Simulation summary

Q: What does rev-vdW-DF2 give for C2/θ-CuAl2(001) (Al-terminated)?
A: The minimum adsorbate–surface C–Al distance is 2.02 Å, the minimum adsorbate–surface C–Cu distance is 2.09 Å and the C–C bond length in the adsorbate is 1.39 Å.

Q: What does r2SCAN give for Mn at the Σ5 (001) twist grain boundary in fcc Rh (one solute atom per 0.72 nm²) (remark: this method missed its lab check)?
A: The solute segregation energy to the lowest-energy site from a substitutional site in bulk Rh (negative if bound) is -0.17 eV.

Q: What does r2SCAN on HSE06 geometries give for B on Ga's site next to interstitial N in wurtzite GaN (P63mc) (charge +2, spin 1/2, about Cs symmetry, nucleus: N with 1 B at 1.46 Å and 3 Ga at 1.94 to 2.07 Å, 2.41 Å from the atom with the most spin)?
A: The ¹⁴N NQCC is -1.19 MHz and the local spin population from Voronoi analysis is 0.024 electrons.

Task: estimate the rev-vdW-DF2 result for the reaction Al(CH2CHCH2)(C2H5)* → Al(CH2CHCH2)* + C2H5* on Al/Co-terminated CoAl(110) (remark: this method missed its lab check).
Answer: activation barrier relative to the adsorbed reactant 1.01 eV

Task: estimate the DLPNO-CCSD(T)/CBS//B3LYP-D4 plus ωB97M-V/SMD solvation result for HF-induced Ge-H cleavage in GeH(GeH3)2-H (Ge cluster model, aqueous) (no further explicit waters, etchant at 1 mol/L, direct path with no adduct) (remark: this method missed its lab check; ωB97M-V's barriers for Ge and SiGe are far above those from measured etch rates).
Answer: Gibbs free energy barrier at 25 °C (largest rise from the reactants or any preceding minimum) 188.3 kJ/mol and lg(k/s⁻¹) per bond from Eyring theory at 25 °C and c(etchant) = 1 mol/L -20.2

Q: What does ωB97X-D3(BJ) give for gaseous TaOF3 (name: trifluorooxotantalum)?
A: The Ta–O interatomic distance is 1.704 Å, the center-to-ligand Ta-F separation is 1.872 Å, the bond angle ∠(F–Ta–F) is 111 degrees and the ∠F–Ta–O is 108 degrees.

Task: estimate the r2SCAN ΔSCF on r2SCAN+rVV10 geometries result for a surface Ti atom (bonded to 5 N, and to Br of the adsorbate; 0.1 Å below the adsorbate-free surface's top heavy atom; one of 4 alike) beside intact adsorbed HfBr4 on bare TiN(100) (coverage 0.86 per nm²) (remark: its lab check passed, but had no case like this; its calibration, in a metal, may not carry over).
Answer: Ti 2p3/2 XPS peak position on a Fermi-referenced binding-energy scale calibrated with one measured line 454.76 eV

Q: What does r2SCAN+rVV10 give for the etch step *HfF3 + HF(g) → *HfF3-F + H (on 1 OH) (HF splitting its H-F bond; once the site has reacted with 3 HF) on pristine monoclinic HfO2(001) (1.06 nm² supercell) (remark: the surface is metastable, as it has a lower form)?
A: The new hafnium–fluorine bond length in the product is 2.12 Å.

Q: What does r2SCAN-D4//PBE0-D3(BJ) give for the gas-phase reaction MeCpH → MeCp + H (MeCpH: 1-methylcyclopentadiene)?
A: The molar reaction enthalpy at 298 K is 316.8 kJ/mol.

Q: What does ωB97M-V//ωB97X-D3(BJ) give for the gas-phase bond fission of C2H2 yielding C2H + H (parent molecule: acetylene) (remark: not checked against measurements)?
A: The bond dissociation energy at 0 K is 5.82 eV.

Q: What does r2SCAN+rVV10 give for a C atom (in C2F3O2; bonded to 2 O and C) of the adsorbed product of the step OH* + CF3COOH → O2CCF3* + H2O on hydroxylated monoclinic ZrO2(-111), with 4.5 bridging OH per nm² (coverage 0.75 per nm²) (remark: the product may have lower forms)?
A: The shortest C–O bond length is 1.24 Å, the longest C–O bond is 1.26 Å, the C–C bond length is 1.55 Å and the vertical position with respect to the top non-H surface atom prior to adsorption is 1.1 Å.

Q: What does LAK on r2SCAN geometries give for an O atom (bonded to 2 Ga and 1 Zn; 2.57 Å from the defect) at an O vacancy holding one H (charge +1; as H on metal; the missing O was bonded to 3 Ga; nearest metals Ga at 1.7 Å, Ga at 1.9 Å, Ga at 2.0 Å, Zn at 3.5 Å and Zn at 3.5 Å) in amorphous In-Ga-Zn oxide (In:Ga:Zn = 1:3:2) (remark: such values missed their lab check; a learned potential made the glass)?
A: The electric quadrupole coupling constant C_Q of the O-17 nucleus is 4.40 MHz.

Task: estimate the r2SCAN result for wurtzite AlN alloyed with Zn and Si at 16.7% and 16.7% of the cation sites, respectively ((0001)-oriented film at +3% biaxial strain, single Al32Zn8Si8N48 special quasirandom structure) (remark: not checked against measurements).
Answer: piezoelectrically stiffened longitudinal sound velocity along the c axis 9.71 km s⁻¹

Q: What does RPBE//rev-vdW-DF2 give for AlFI2_ads → AlI2_ads + F_ads on aluminum-terminated Al3Ta(110) (remark: this method puts whole depositions too far uphill)?
A: The ΔE_rxn (species adsorbed separately) is 0.58 eV.

Task: estimate the ωB97M-V//ωB97X-D3(BJ) result for the gas-phase dissociation 2-C4F6⁺ → CF3CC⁺ (rearranged) + CF3 (parent molecule: hexafluoro-2-butyne) (remark: not checked against measurements).
Answer: ΔE of dissociation at 0 K 3.24 eV

Task: estimate the r2SCAN result for cobalt disilicide (Fm-3m) (fluorite-type structure, under a constant hydrostatic pressure of 4 GPa, in shear on (001) along [110], other stresses relaxed, stress and strain counted from the hydrostatic state).
Answer: strain normal to the shear plane at 1.4% shear strain 0.0 %, strain normal to the shear plane at 3.5% shear strain -0.1 %, strain normal to the shear plane at 7% shear strain -0.4 % and strain normal to the shear plane at 10.5% shear strain -0.9 %

Q: What does r2SCAN+rVV10 give for atomic F adsorbed on Pt(111), with a quarter layer of O in fcc hollows (2×2) (coverage 0.94 per nm²) (remark: the program warned about an electronic state)?
A: The E_def(surface) is 0.02 eV, the interaction energy of adsorbate and substrate frozen in their adsorbed geometries is -3.03 eV, the dispersion component of the adsorption energy from the nonlocal correlation functional is -0.10 eV, the ZPE change on adsorption is 0.04 eV and the highest harmonic wavenumber of the adsorbate is 506 cm⁻¹.

Q: What does binary-encounter-Bethe (BEB) theory on Hartree-Fock orbitals with an ωB97M-V threshold give for gaseous Sb(OEt) (name: ethoxoantimony) (remark: not checked against measurements)?
A: The peak electron-impact total ionization cross section (TICS) is 11.3 Å² and the electron energy at the peak of the ionisation cross section is 69 eV.

Q: What does PBEsol + Boltzmann transport with a constant relaxation time give for LaPd2Ga3 (P6/mmm) (cell and coordinates from the r²SCAN meta-GGA) (remark: the same calculation in r2SCAN missed its lab check on Hall coefficients for a constant mean free path)?
A: The normal Hall coefficient at 295 K (low field along a, negative for n-type conduction) is 0.944 ×10⁻¹⁰ m³/C, the initial slope dρ_H/dB of the ordinary Hall resistivity at 295 K for B ∥ c (negative if electron-like) is 0.294 ×10⁻¹⁰ m³/C and the directional mean of the ordinary Hall coefficient for ωcτ ≪ 1 at 295 K (RH < 0 for electrons) is 0.727 ×10⁻¹⁰ m³/C.

Task: estimate the LDA result for wurtzite AlN alloyed with Mg and Zr at 16.7% and 16.7% of the cation sites, respectively ((0001)-oriented film at -1% biaxial strain, single Al32Mg8Zr8N48 special quasirandom structure) (remark: the same calculation in r2SCAN+rVV10 missed its lab check).
Answer: εxx^∞ (x ⊥ c) 5.32 and εzz^∞ (z ∥ c) 5.58

Task: estimate the DD-PBE0 on HSE06 geometries result for substitutional fluorine in cubic diamond (carbon) (charge state 0, total spin 3/2, approximate point group C3v) (remark: such values missed their lab check; a state with opposed spins is lower; not HSE06's ground state; not corrected for spin contamination).
Answer: spin-spin contribution to the zero-field splitting D 2210 MHz and spin-spin ZFS parameter abs(ESS) 0.00 MHz

Task: estimate the BEEF-vdW on rev-vdW-DF2 geometries result for an ordered monolayer of the phosphonic acid C11H25O3P (R-PO(OH)2 → RPO3H* + ½ H2, R = undecyl) on pristine Co(0001) (coverage 3.17 molecules nm⁻², 1 per surface cell) (remark: not checked against measurements).
Answer: average reaction energy per adsorbate (uncoated surface and gas as reference, negative = favourable) -1.84 eV and Φ_bare 5.13 eV

Q: What does HSE06//r2SCAN+rVV10 give for a previously adsorbate-free noncrystalline InGaZnO4 surface in which 0.9 oxygen atoms per nm² have been exchanged for sulfur (1.16 nm² supercell) (remark: one patch of a glass that a learned potential made)?
A: The change in the vacuum level from the unmodified surface, with potentials aligned deep in the slab is 0.10 eV.

Task: estimate the PBEsol on HSE06 geometries result for lanthanum at the aluminum position in α-aluminum oxide (R-3c) (charge +1, spin 1/2, about C1 symmetry, nucleus: Al with 6 O at 1.78 to 2.22 Å, 2.22 Å from the atom with the most spin) (remark: the isotropic part lacks core polarization).
Answer: isotropic component of the aluminum-27 hyperfine interaction -12.2 MHz and ²⁷Al dipolar hyperfine coupling b (A∥ = a_iso + 2b) 0.01 MHz

Task: estimate the RPBE on rescaled r2SCAN geometries result for a free-standing [0001] NW (diameter 0.99 nm) of ruthenium metal (P63/mmc) (24-atom repeat unit, axial transport at 300 K) (remark: not checked against measurements; functionals differ widely on its moments).
Answer: ballistic conductance for a Fermi level shift of -0.2 eV 10.2 G₀, ballistic conductance for a Fermi level shift of -0.1 eV 6.70 G₀, ballistic conductance for a Fermi level shift of +0.1 eV 8.40 G₀ and ballistic conductance for a Fermi level shift of +0.2 eV 10.5 G₀

Q: What does HSE06 + Boltzmann transport with a constant mean free path give for thallium metal (Fm-3m) (cell and coordinates from the r²SCAN meta-GGA) (remark: the same calculation in r2SCAN missed its lab check; the lattice has imaginary phonons at 295 K in one or more functionals)?
A: The 1/(e·abs(mean RH)) at 295 K is 6.10 ×10²² cm⁻³ and the μ_Hall/ℓ (T = 295 K, MFP ℓ in nm) is 1.26 cm²/(V s).

Task: estimate the PBEsol result for monoclinic (P21/c) ZrO2 with Ta on 3.12% of the cation sites and N on 1.56% of the anion sites (stress-free, one quasi-random Zr31TaO63N cell) (remark: not checked against measurements).
Answer: minimum pseudocubic lattice parameter 5.124 Å, intermediate axis length of the pseudocubic unit cell 5.203 Å and longest pseudocubic axis 5.297 Å

Q: What does RPBE-D3(0) on r2SCAN+rVV10 geometries give for one Br atom on freestanding O-doped porous graphene (one C₆ ring removed, O substituting for the 6 rim atoms) (activated complex for permeation)?
A: The magnetic moment from the integrated net spin density is 0.83 μB.

Q: What does ωB97M-V//ωB97X-D3(BJ) give for gaseous GeH3(NCO) (name: (isocyanato)germane)?
A: The cation energy change on optimisation from the neutral molecule's geometry is -0.31 eV.

Task: estimate the r2SCAN result for the aluminum self-interstitial in Al2Lu (Fd-3m) (remark: this method missed its lab check on diffusion in compounds).
Answer: E_mig 0.20 eV and activation enthalpy of diffusion, ΔHf + ΔHm, at stoichiometry and 300 °C 4.32 eV

Q: What does ωB97M-V//PBE0-D3(BJ) give for the gas-phase reaction V(OiPr)4 → V(OH)(OiPr)3 + propene (remark: not checked against measurements)?
A: The Δ‡H at 298 K (one step) is 245.0 kJ/mol, the Δ‡G (one step, 298 K, 1 bar) is 242 kJ/mol, the Δ‡G (one step, 500 K, 1 bar) is 239 kJ/mol and the Δ‡G (one step, 700 K, 1 bar) is 236 kJ/mol.

Q: What does r2SCAN+rVV10 give for the reaction Si* + F* + HCl(g) → SiCl* + HF(g) at a top Si atom (originally bonded to 3 O and 1 F) on amorphous SiO2 (4.1 F nm⁻²) (1.45 nm² supercell) (remark: not checked against measurements; one patch of a glass that a learned potential made)?
A: The ΔE of ligand uptake is 0.58 eV.